Simulation summary

a single tantalum atom adsorbed on the Si-terminated (10-10) facet of TaSi2 in the C40 structure (lowest-energy surface reconstruction found within the (1×1) cell) was studied in r2SCAN + transition-state theory with r2SCAN vibrations (remark: this method missed its lab check on pure metals' adatoms; its lowest form is Ta on Si's site plus Si adatom; a lower path may exist; may not be converged with the cell's size; uses lower magnetic states in which it wasn't relaxed; this form of the face wouldn't be stable in equilibrium), where its log10 of the defect diffusion coefficient along [010] in cm²/s at 300 °C equals -14.2, its log10 surface mass diffusivity δD [cm³/s], stoichiometric crystal, [010] direction, 100 °C equals -52.1, its log10 surface mass diffusivity δD [cm³/s], stoichiometric crystal, [010] direction, 300 °C equals -37.0 and its log10 surface mass diffusivity δD [cm³/s], stoichiometric crystal, [010] direction, 400 °C equals -32.8. A vacant aluminum site (VAl) in ZrAl [Cmcm] was studied in RPBE + transition-state theory with r2SCAN vibrations (remark: the same calculation in r2SCAN missed its lab check on diffusion in compounds), where its log10 of the defect diffusion coefficient along the a axis in cm²/s at 300 °C equals -17.9. Within r2SCAN + transition-state theory with r2SCAN vibrations, Pd on Si's site paired with one Si vacancy in PdSi [Pnma] (remark: this method missed its lab check on diffusion in compounds; a lower path may exist) is found to have a log10 of the defect diffusion coefficient along the a axis in cm²/s at 300 °C of -12.0. Within RPBE + transition-state theory with r2SCAN vibrations, the Ir adatom on the MnP-type IrSi(010) surface with mixed Ir/Si termination (unreconstructed surface) (remark: the same calculation in r2SCAN missed its lab check on pure metals' adatoms; the perfect crystal would probably distort at 0 K; this ideal face wouldn't be stable in equilibrium; the crystal distorts easily, so it may depend on the cell) is found to have a log10 of the defect diffusion coefficient along [100] in cm²/s at 300 °C of -12.6. Si_ad on Ca-terminated CaSi(010) (CrB prototype) (ideal bulk truncation, energetically most favorable termination) was studied in r2SCAN + transition-state theory with r2SCAN vibrations (remark: this method missed its lab check on pure metals' adatoms; uses lower magnetic states in which it wasn't relaxed), where its log10 of the defect diffusion coefficient along [001] in cm²/s at 300 °C equals -14.4, its log10 surface mass diffusivity δD [cm³/s], stoichiometric crystal, [001] direction, 100 °C equals -34.8, its log10 surface mass diffusivity δD [cm³/s], stoichiometric crystal, [001] direction, 300 °C equals -25.7 and its log10 surface mass diffusivity δD [cm³/s], stoichiometric crystal, [001] direction, 400 °C equals -23.1. Within PBEsol + transition-state theory with r2SCAN vibrations, Ni-Si divacancy in Ni2Si [Pnma] (remark: the same calculation in r2SCAN missed its lab check on diffusion in compounds; a lower path may exist) is found to have a log₁₀ of the defect's own diffusivity parallel to b (cm²/s, not multiplied by defect concentration) at 300 °C of -11.9. Within r2SCAN + transition-state theory with r2SCAN vibrations, a vacant silicon site (VSi) in NiSi [Pnma] (remark: this method missed its lab check on diffusion in compounds) is found to have a log10 D_d ∥ c (defect diffusivity in cm²/s, T = 300 °C) of -14.3. Within PBEsol + transition-state theory with r2SCAN vibrations, a vacant aluminum site (VAl) in Re2Al [I4/mmm] (remark: the same calculation in r2SCAN missed its lab check on diffusion in compounds) is found to have a log₁₀(D_d / cm² s⁻¹) of the defect itself at 300 °C, perpendicular to the c axis of -29.1. the Ni adatom on Si-terminated fluorite NiSi2(111) (ideal bulk truncation, energetically most favorable termination) was studied in RPBE + transition-state theory with r2SCAN vibrations (remark: the same calculation in r2SCAN missed its lab check on pure metals' adatoms; a lower path may exist; this ideal face wouldn't be stable in equilibrium), where its log₁₀(D_d / cm² s⁻¹) at 300 °C equals -13.7. the Al adatom on Al/Y-terminated D019 Al3Y(0001) (unreconstructed surface) was studied in PBEsol + transition-state theory with r2SCAN vibrations (remark: the same calculation in r2SCAN missed its lab check on pure metals' adatoms; this ideal face wouldn't be stable in equilibrium), where its log₁₀(D_d / cm² s⁻¹) at 300 °C equals -7.1. Si_ad on Si-terminated RhSi(001) (MnP type) (ideal bulk truncation, energetically most favorable termination) was studied in RPBE + transition-state theory with r2SCAN vibrations (remark: the same calculation in r2SCAN missed its lab check on pure metals' adatoms; its lowest form is Si vacancy plus 2 × Si adatom; a lower form of the defect may exist; this ideal face wouldn't be stable in equilibrium), where its log10 of the defect diffusion coefficient along [010] in cm²/s at 300 °C equals -8.8. A vacant aluminum site (VAl) in HfAl [Cmcm] was studied in r2SCAN + transition-state theory with r2SCAN vibrations (remark: this method missed its lab check on diffusion in compounds), where its log10 D_d ∥ c (defect diffusivity in cm²/s, T = 300 °C) equals -11.5. Within r2SCAN + transition-state theory with r2SCAN vibrations, Ti-Si divacancy in TiSi [Pnma] (remark: this method missed its lab check on diffusion in compounds; uses lower magnetic states in which it wasn't relaxed) is found to have a log₁₀ of the defect's own diffusivity parallel to b (cm²/s, not multiplied by defect concentration) at 300 °C of -14.1. Within PBEsol + transition-state theory with r2SCAN vibrations, the Si vacancy on Mo/Si-terminated A15 Mo3Si(211) (ideal cut, lowest-energy termination) (remark: the same calculation in r2SCAN missed its lab check on pure metals' adatoms; a lower path may exist; this ideal face wouldn't be stable in equilibrium) is found to have a log10 D of the defect itself, not weighted by its concentration, in cm²/s at 300 °C across [01-1] of -20.2, a log10 of the surface mass-transport diffusivity δD (cm³/s) at 100 °C across [01-1], stoichiometric crystal of -69.1, a log10 of the surface mass-transport diffusivity δD (cm³/s) at 300 °C across [01-1], stoichiometric crystal of -48.0 and a log10 of the surface mass-transport diffusivity δD (cm³/s) at 400 °C across [01-1], stoichiometric crystal of -42.2. Within r2SCAN + transition-state theory with r2SCAN vibrations, Al on Cu's site paired with one Cu vacancy in CuAl2 [I4/mcm] (remark: this method missed its lab check on diffusion in compounds) is found to have a log10 D_d ∥ c (defect diffusivity in cm²/s, T = 300 °C) of -10.5. Within RPBE + transition-state theory with r2SCAN vibrations, the Si vacancy on Si-terminated CrB-type ZrSi(010) (ideal cut, lowest-energy termination) (remark: the same calculation in r2SCAN missed its lab check on pure metals' adatoms) is found to have a log10 D of the defect itself, not weighted by its concentration, in cm²/s at 300 °C across [001] of -20.1, a log10 of the surface mass-transport diffusivity δD (cm³/s) at 100 °C across [001], stoichiometric crystal of -57.2, a log10 of the surface mass-transport diffusivity δD (cm³/s) at 300 °C across [001], stoichiometric crystal of -40.6 and a log10 of the surface mass-transport diffusivity δD (cm³/s) at 400 °C across [001], stoichiometric crystal of -36.0. Within r2SCAN + transition-state theory with r2SCAN vibrations, the Pd adatom on the Fe2P-type Pd2Si(11-21) surface with mixed Pd/Si termination (lowest-energy surface reconstruction found within the (1×1) cell) (remark: this method missed its lab check on pure metals' adatoms; the vibrations may not be converged with the k-points; the crystal distorts easily, so it may depend on the cell; may be far off, as the crystal is nearly unstable; the path runs obliquely to this direction) is found to have a log10 of the defect diffusion coefficient along [11-2] in cm²/s at 300 °C of -7.8, a log10 surface mass diffusivity δD [cm³/s], stoichiometric crystal, [11-2] direction, 100 °C of -30.0, a log10 surface mass diffusivity δD [cm³/s], stoichiometric crystal, [11-2] direction, 300 °C of -22.6 and a log10 surface mass diffusivity δD [cm³/s], stoichiometric crystal, [11-2] direction, 400 °C of -20.5. A vacant silicon site (VSi) in HfSi [Pnma] was studied in RPBE + transition-state theory with r2SCAN vibrations (remark: the same calculation in r2SCAN missed its lab check on diffusion in compounds), where its log10 of the defect diffusion coefficient along the a axis in cm²/s at 300 °C equals -29.2. a single niobium atom adsorbed on the Si-terminated (10-10) facet of NbSi2 in the C40 structure (lowest-energy surface reconstruction found within the (1×1) cell) was studied in PBEsol + transition-state theory with r2SCAN vibrations (remark: the same calculation in r2SCAN missed its lab check on pure metals' adatoms; its lowest form is Nb on Si's site plus Si adatom; a lower path may exist), where its log10 D of the defect itself, not weighted by its concentration, in cm²/s at 300 °C across [010] equals -18.5, its log10 of the surface mass-transport diffusivity δD (cm³/s) at 100 °C across [010], stoichiometric crystal equals -53.8, its log10 of the surface mass-transport diffusivity δD (cm³/s) at 300 °C across [010], stoichiometric crystal equals -38.1 and its log10 of the surface mass-transport diffusivity δD (cm³/s) at 400 °C across [010], stoichiometric crystal equals -33.7. Within RPBE + transition-state theory with r2SCAN vibrations, a vacant yttrium site (VY) in YSi [Cmcm] (remark: the same calculation in r2SCAN missed its lab check on diffusion in compounds) is found to have a log10 of the defect diffusion coefficient along the a axis in cm²/s at 300 °C of -19.3. Au on Al's site paired with one Al vacancy in AuAl [P21/m] (beta = 92°) was studied in r2SCAN + transition-state theory with r2SCAN vibrations (remark: this method missed its lab check on diffusion in compounds; a lower path may exist), where its log D_defect (D in cm²/s, base 10) at 300 °C across (001) equals -10.1. Within r2SCAN + transition-state theory with r2SCAN vibrations, Al on Sc's site paired with one Sc vacancy in Al2Sc [Fd-3m] (remark: this method missed its lab check on diffusion in compounds) is found to have a log10(D_defect / cm² s⁻¹) at 300 °C of -13.7. the Si adatom on the Lu/Si-terminated (001) surface of CrB-type LuSi (unreconstructed surface) was studied in PBEsol + transition-state theory with r2SCAN vibrations (remark: the same calculation in r2SCAN missed its lab check on pure metals' adatoms; this ideal face wouldn't be stable in equilibrium), where its log10 D of the defect itself, not weighted by its concentration, in cm²/s at 300 °C across [100] equals -18.6. Within RPBE + transition-state theory with r2SCAN vibrations, the aluminum self-interstitial (Al_{i}) in Al3Ni [Pnma] (remark: the same calculation in r2SCAN missed its lab check on diffusion in compounds; its lowest form is Al on Ni's site plus Ni interstitial) is found to have a log10 D_d ∥ c (defect diffusivity in cm²/s, T = 300 °C) of -6.4.